Task: estimate the PBEsol + transition-state theory with r²SCAN vibrations result for the Ru vacancy on Al/Ru-terminated Os2Al3-type Ru2Al3(110) (ideal cut) (remark: the same calculation in r2SCAN missed its lab check on pure metals' adatoms; a lower path may exist; this ideal face wouldn't be stable in equilibrium; uses lower magnetic states in which it wasn't relaxed).
Answer: log10 of the single-defect diffusivity transverse to [-110] in cm² s⁻¹ at 300 °C -24.0, decimal logarithm of the thickness-weighted surface mass diffusivity δD in cm³/s at 100 °C, across [-110], in the stoichiometric crystal -50.8, decimal logarithm of the thickness-weighted surface mass diffusivity δD in cm³/s at 300 °C, across [-110], in the stoichiometric crystal -36.0 and decimal logarithm of the thickness-weighted surface mass diffusivity δD in cm³/s at 400 °C, across [-110], in the stoichiometric crystal -32.0

Q: What does r²SCAN+rVV10 give for tetragonal (P42/nmc) HfO2 with Ce on 12.5% of the cation sites (stress-free, one quasi-random Hf28Ce4O64 cell) (remark: this method missed its lab check; the tetragonal cell is distorted, and is tetragonal only on average)?
A: The total energy difference with respect to the polar Pca2_1 polymorph is 40.4 meV per formula unit.

Q: What does scalar-relativistic r²SCAN give for an isolated neutral F–Na atom pair (lowest electronic state identified)?
A: The energy gap between the two lowest electronic configurations found at 0.1 Å is 0.71 eV, the energy gap between the two lowest electronic configurations found at 0.125 Å is 0.63 eV, the energy gap between the two lowest electronic configurations found at 0.25 Å is 0.92 eV, the energy gap between the two lowest electronic configurations found at 0.3 Å is 0.68 eV, the energy gap between the two lowest electronic configurations found at 0.35 Å is 0.22 eV and the energy gap between the two lowest electronic configurations found at 0.4 Å is 0.31 eV.

Task: estimate the r²SCAN molecular dynamics result for the recoil ejection of O from the surface of bare wurtzite ZnO(10-10) (kick along the outward normal to the O atom, which has 3 O-Zn bonds to the surface and is outermost, 1.34 nm² cell at 0 K, one trajectory after a recoil of 7.07 eV).
Answer: magnetization integrated over the atomic spheres of the O at 5.95 fs 0.00 μB, magnetization integrated over the atomic spheres of the O at 12.71 fs 0.00 μB, magnetization integrated over the atomic spheres of the O at 19.88 fs 0.52 μB, magnetization integrated over the atomic spheres of the O at 30.82 fs 1.20 μB, magnetization integrated over the atomic spheres of the O at 43.82 fs 1.32 μB and magnetization integrated over the atomic spheres of the O at 61.75 fs 1.44 μB

Q: What does RPBE//r²SCAN+rVV10 give for the etch step (*O)3Si(CH3) + HF(g) + HF(g) → (*O)3SiF + CH4(g) + HF(g) (HF replacing CH3, with a second HF as the proton's relay) on a-SiO₂ (4.1 Si-CH₃/nm²) (at the Si atom initially coordinated to three O at 1.62, 1.64 and 1.67 Å and one C at 1.85 Å, breaking the 1.85 Å bond, 1.45 nm² supercell) (remark: r2SCAN+rVV10 missed its lab check on barriers; may include the release of crowding strain; one patch of a glass that a learned potential made; one site of one small amorphous model)?
A: The barrier height ΔE‡ above the adsorbed pre-reaction complex is 2.48 eV, the ΔE‡ measured from the separated reactants is 2.03 eV and the E(TS) − E(adsorbed products) is 3.63 eV.

Q: What does r²SCAN+rVV10 give for the reaction AlMe3 → C3H8Al* + H* (by C-H scission; AlMe3 = trimethylaluminium) at a full inhibitor layer of aniline (bound by aniline → C6H6N* + ½ H2; 1.9 per nm²) on bare Ru(0001) (1.57 nm² cell) (remark: not checked against measurements; other bonds change too)?
A: The ΔE_rxn (separated reactants → adsorbed products) is -1.93 eV.

Q: What does LDA give for monoclinic (P21/c) Hf₀.₅Zr₀.₅O₂ where Al and Ga occupy 3.12% and 3.12% of the cation sites and compensating vacancies occupy 1.56% of the O sites (zero stress, one Hf₁₅Zr₁₅AlGaO₆₃ special quasirandom structure (SQS)) (remark: not checked against measurements)?
A: The direction-averaged optical permittivity is 5.05.

Q: What does r²SCAN give for antipolar orthorhombic (Pbca) HfO2 with Y on 12.5% of the cation sites, Si on 6.25% of the cation sites and compensating vacancies on 3.12% of the O sites (stress-free, one quasi-random Hf26Y4Si2O62 cell) (remark: not checked against measurements)?
A: The shortest pseudocubic lattice parameter is 5.041 Å, the middle pseudocubic lattice parameter is 5.073 Å and the longest cell edge in the pseudocubic setting is 5.270 Å.

Task: estimate the PBEsol + Landauer transport result for the Ru-decorated Σ5 (310)[001] symmetric tilt grain boundary in bcc Mo (substitutional at Mo site, 6.37 solute atoms/nm²) (remark: the same calculation in r2SCAN missed its lab check on pure metals' clean boundaries; may not be converged).
Answer: increase in resistance-area product over the clean boundary 0.096 fΩ m², area-normalized resistance 0.734 fΩ m², average reflection probability R 48.1 % and Landauer conductance per unit area 0.6558 ×10¹⁵ S/m²

Task: estimate the binary-encounter-Bethe (BEB) theory on Hartree-Fock orbitals with an ωB97M-V threshold result for gaseous IrCp(CO)(SMe2) (name: carbonyl(cyclopentadienyl)(dimethyl sulfide)iridium) (remark: not checked against measurements; Hartree-Fock's electronic state may differ from DFT's).
Answer: electron-impact ionization rate constant (Maxwellian EEDF, T_e = 2 eV) 1.8e-15 m³/s, electron-impact ionization rate constant (Maxwellian EEDF, T_e = 3 eV) 9.4e-15 m³/s, electron-impact ionization rate constant (Maxwellian EEDF, T_e = 5 eV) 4.7e-14 m³/s and electron-impact ionization rate constant (Maxwellian EEDF, T_e = 10 eV) 2.1e-13 m³/s

Q: What does r²SCAN give for an O atom (bonded to 3 Ga; 3.02 Å from the defect) at an O vacancy (charge 0; the missing O was bonded to 3 Ga; nearest metals Ga at 1.5 Å, Ga at 1.6 Å, Ga at 2.2 Å, Ga at 3.4 Å and Ga at 3.7 Å) in amorphous Ga-Zn-O with Ga:Zn = 5:1 (remark: not checked against measurements; a learned potential made the glass; with the core hole its sign may differ)?
A: The initial-state O 1s binding energy relative to the average for oxygen in the defect-free film is 0.39 eV and the O 1s BE shift (initial state only, same atom, defective minus pristine) is -0.20 eV.

Task: estimate the HSE06 + Boltzmann transport with a constant mean free path result for RbAu₅ (space group P6/mmm) (structure optimized with r2SCAN) (remark: not checked against measurements).
Answer: transverse ordinary magnetoresistance Δρ/ρ_0 (three-axis mean, B × mean free path = 100 T·nm) 2.3 %, transverse ordinary magnetoresistance Δρ/ρ_0 (three-axis mean, B × mean free path = 1000 T·nm) 49 %, orbital LMR at B × MFP = 100 T nm (mean of three axes) 1.1 % and orbital LMR at B × MFP = 1000 T nm (mean of three axes) 19 %

Task: estimate the r²SCAN result for an In atom (bonded to 6 O; 3.61 Å from the defect) at an O vacancy (charge +2; the missing O was bonded to 4 In; nearest metals In at 1.8 Å, In at 2.2 Å, In at 2.2 Å, In at 2.8 Å and In at 3.6 Å) in a-In–Ga–Zn–O with cation ratio In:Ga:Zn = 5:1:6 (remark: not checked against measurements; a learned potential made the glass; includes a lasting rearrangement of the glass; without the cell's charged background, about 0.2 eV higher per unit of positive charge; with the core hole its sign may differ).
Answer: initial-state In 1s binding energy relative to the average for indium in the defect-free film -0.30 eV and In 1s BE shift (initial state only, same atom, defective minus pristine) 0.02 eV

Task: estimate the transition-state theory on r²SCAN+rVV10 result for one Ar atom in amorphous SiO₂ containing one OH for every six silicon atoms (simulated as Si₃₆O₇₅H₆) (at the limiting aperture of a single model cell, centered 0.73 Å from the closest atom of the undeformed glass, with a nearest contact of 2.52 Å from diffusant Ar to network H) (remark: not checked against measurements; the glass is a bond-switching model; uncertain by an order of magnitude or more; a real film may be far more permeable).
Answer: log10 of that cell's dilute-gas permeability in mol/(m s Pa) at 25 °C -29.3, log10 of that cell's dilute-gas permeability in mol/(m s Pa) at 200 °C -23.6 and log10 of that cell's dilute-gas permeability in mol/(m s Pa) at 400 °C -20.6

Q: What does harmonic transition-state theory on optB88-vdW//rev-vdW-DF2 give for the reaction iPr-dad* → CH3CH(CH2)NCHCHNCH(CH3)CH3* + H* on Ni-terminated δ-Ni2Si(100) (axes b < a < c) (iPr-dad: 1,4-diisopropyl-1,4-diazabutadiene) (remark: the same calculation in rev-vdW-DF2 missed its lab check on barriers)?
A: The base-10 logarithm of the forward reaction rate constant in s⁻¹ at 200 °C is 1.2, the base-10 logarithm of the forward reaction rate constant in s⁻¹ at 300 °C is 3.1, the base-10 logarithm of the forward reaction rate constant in s⁻¹ at 400 °C is 4.5, the log10 of the site-normalized backward rate constant in s⁻¹ at unit coverages, 300 °C is 8.4 and the reactive sticking coefficient at 300 °C (log10) is 0.0.

Q: What does a collision-limit estimate on ωB97M-V//PBE0-D3(BJ) give for the gas-phase reaction WOBr4 → WOBr3 + Br (remark: not checked against measurements)?
A: The log10 of the upper limit to the high-pressure-limit rate constant (s⁻¹) at 200 °C is -1.8, the log10 of the upper limit to the high-pressure-limit rate constant (s⁻¹) at 300 °C is 1.6 and the log10 of the upper limit to the high-pressure-limit rate constant (s⁻¹) at 400 °C is 3.9.